Within RPBE, Co (P63/mmc) (uniaxial strain ⊥ (11-20), zero transverse strain) (remark: past the first instability in PBEsol) is found to have a tensile Cauchy stress σ at a strain of 29.2% of 25.0 GPa, a tensile Cauchy stress σ at a strain of 30% of 25.3 GPa, a tensile Cauchy stress σ at a strain of 31.5% of 25.8 GPa, a tensile Cauchy stress σ at a strain of 33% of 26.2 GPa, a tensile Cauchy stress σ at a strain of 36% of 26.8 GPa and a tensile Cauchy stress σ at a strain of 39% of 27.2 GPa.
Within r2SCAN+rVV10 with HSE06 band edges, interstitial Ni in 2H-MoTe2 (remark: a lower state may be missing; such peaks were too low in GaN) is found to have a peak photon energy emitted if electron capture by the +1 charge state is radiative of 0.83 eV.